DFT results

formula & symmetry & case & functional & result \\
\hline
monoclinic tantalum niobium oxide TaNbO₅ & P2₁/m & biaxially strained by -1.5% in the (001) plane & GGA-PBE & energy relative to the unstrained cell 7.723 meV/atom; mean in-plane stress, positive in tension -5.238 GPa \\
orthorhombic ordered CrP₀.₅As₀.₅ & Pmn2₁ & ε = +3% along [010], all other strain components zero & MACE-MPA-0 (machine-learned potential) & energy relative to the unstrained cell 8.599 meV/atom; uniaxial stress, positive in tension 6.464 GPa \\
trigonal Al1 Ba1 H1 Si1 & P3m1 & biaxially strained by +1% in the (101̄0) plane & GGA-PBEsol & energy relative to the unstrained cell 1.130 meV/atom; mean in-plane stress, positive in tension 1.028 GPa \\
rhombohedral sodium niobium oxide & R3c & biaxially strained by +2.4% in the (0001) plane & GGA-PBEsol & energy relative to the unstrained cell 9.084 meV/atom; mean in-plane stress, positive in tension 5.196 GPa \\
monoclinic ordered Si₂.₅Ge₀.₅C₂ & Cm & biaxially strained by +1.6% in the (001) plane & PET-OMAD-S (machine-learned potential) & energy relative to the unstrained cell 6.670 meV/atom; mean in-plane stress, positive in tension 5.482 GPa \\
orthorhombic ordered CdSe₀.₅S₀.₅ & Pmn2₁ & biaxially strained by +0.5% in the (001) plane & r²SCAN & energy relative to the unstrained cell 0.181 meV/atom; mean in-plane stress, positive in tension 0.219 GPa \\
rhombohedral double perovskite Ba₂BiTaO₆ & - & ε_biax = +2% in the (0001) plane, all other strains zero & PET-OMAD-S (machine-learned potential) & energy relative to the unstrained cell 11.37 meV/atom; mean in-plane stress, positive in tension 5.572 GPa \\
orthorhombic ordered Sn₀.₅Si₀.₅O₂ & Cmmm & biaxially strained by +1.5% in the (001) plane & rigid-ion Morse (force field) & energy relative to the unstrained cell 6.662 meV/atom; mean in-plane stress, positive in tension 6.908 GPa \\
orthorhombic magnesium zinc oxide MgZn₂O₃ & Cmc2₁ & ε = -3% along [010], all other strain components zero & GGA-PBEsol & energy relative to the unstrained cell 6.929 meV/atom; uniaxial stress, positive in tension -5.951 GPa \\
hexagonal SiO₂ (silicon dioxide) & P6₂22 & biaxially strained by -0.8% in the (101̄0) plane & GGA-PBE & energy relative to the unstrained cell 1.344 meV/atom; mean in-plane stress, positive in tension -1.680 GPa \\
monoclinic ordered Hg₀.₇₅Zn₀.₂₅Se₀.₅Te₀.₂₅S₀.₂₅ & Pm & biaxially strained by +1% in the (001) plane & MACE-MPA-0 (machine-learned potential) & energy relative to the unstrained cell 1.199 meV/atom; mean in-plane stress, positive in tension 0.639 GPa \\
WMoS2Se2 & P-6m2 & -3% biaxial strain in the (0001) plane & GFN1-xTB (tight binding) & energy relative to the unstrained cell 21.09 meV/atom; mean in-plane stress, positive in tension -6.511 GPa \\